Sr2Mg5Ga3 [Amm2] by DFT-PBEsol (remark: doubtful: the cell and its end members may not have kept one structure) => mixing energy relative to SrGa4 and SrMg4 in the I4/mmm structure -91.32 meV/atom
Sr2MgGa7 [C222] by PET-MAD-S 1.6 (machine-learned potential) (remark: doubtful: the cell and its end members may not have kept one structure) => mixing energy relative to SrGa4 and SrMg4 in the I4/mmm structure -58.86 meV/atom